| crystal | symmetry | theory | relative energy vs. the P-4m2 polymorph [meV per atom] |
|---|---|---|---|
| ordered CdS$_{0.5}$Se$_{0.5}$ | I-42d | Stillinger-Weber (force field) | -1.72 |